First-principles data

Crystal, Space group, Functional, Spectral reflectance R(λ) at 450 nm [%], Spectral reflectance R(λ) at 550 nm [%], Spectral reflectance R(λ) at 633 nm [%], Spectral reflectance R(λ) at 650 nm [%]
Fe2Rh, "I4/mmm, no. 139", r2SCAN meta-GGA, 56, 56, 57, 57
Hf2Ni, "I4/mcm, no. 140", r2SCAN meta-GGA, 53, 61, 61, 62
Ca2NiZn4Ga3, P-4m2, r2SCAN meta-GGA, 58, 60, 59, 61
Mg2Zn3Al2, "C2/m, no. 12", r2SCAN meta-GGA, 87, 85, 78, 78
Y6RhZn5, "Cmmm, no. 65", r2SCAN meta-GGA, 45, 45, 47, 47
Sr2Ag3Ga5, P-4m2, r2SCAN meta-GGA, 57, 61, 62, 63
PdTeS, "C2/m, no. 12", r2SCAN meta-GGA, 52, 60, 64, 64
Ba3In2Si2, "Immm, no. 71", r2SCAN meta-GGA, 46, 42, 41, 41